When AuAg2InSn4 in P-3m1 is calculated with AM05 (remark: doubtful: it includes the strain energy of another functional's geometry), the ΔHf is -0.01 eV atom⁻¹.